## Pnnm CaBr2(100) on Fddd RuAl2(101)
r²SCAN+rVV10 with HSE06 band edges results
valence band offset of CaBr2 with respect to RuAl2: -3.16 eV
conduction band offset of CaBr2 with respect to RuAl2: 2.13 eV

## In0.125Al0.8125Ga0.0625As0.875Sb0.125/Al0.25Ga0.75As (substrate: GaAs(001))
HSE06 + spin-orbit coupling results
conduction band offset of Al0.25Ga0.75As with respect to In0.125Al0.8125Ga0.0625As0.875Sb0.125: 0.0526 eV
valence band offset of In0.125Al0.8125Ga0.0625As0.875Sb0.125 with respect to Al0.25Ga0.75As: -0.0246 eV
computed energy gap of In0.125Al0.8125Ga0.0625As0.875Sb0.125: 1.60 eV
computed energy gap of Al0.25Ga0.75As: 1.62 eV

## Im-3m Li(100) on Fm-3m TaN(100)
r²SCAN+rVV10 results
ideal work of separation: 1.59 J m⁻²
shortest interatomic distance across the interface: 1.93 Å
contact potential difference Φ(Li) − Φ(TaN): -0.0894 eV

## ZrS2(0001)/SnSe2(0001) interface
r²SCAN+rVV10 results
ideal work of separation: 0.286 J m⁻²
shortest interatomic distance across the interface: 3.72 Å
interfacial dipole shift: -0.0385 eV